wurtzite zinc monoxide, S-vacancy pair (S_O–V_Zn), charge +1, spin 1/2, about C1 symmetry, nucleus: Zn with 3 O at 1.92 to 1.93 Å and 1 S at 2.69 Å, 2.69 Å from the atom with the most spin by PBEsol on HSE06 geometries → quadrupole coupling eQVzz/h of ⁶⁷Zn 43.3 MHz, net spin on the atom (in its Voronoi cell) 0.063 electrons
α-aluminum(III) oxide, N-Zn pair (N_O–Zn_Al), charge 0, spin 1, about C1 symmetry, nucleus: Zn with 5 O at 1.91 to 2.22 Å and 1 N at 2.28 Å, part of the defect, 2.28 Å from the atom with the most spin by PBEsol on HSE06 geometries → quadrupole coupling eQVzz/h of ⁶⁷Zn 22.7 MHz, net spin on the atom (in its Voronoi cell) 0.065 electrons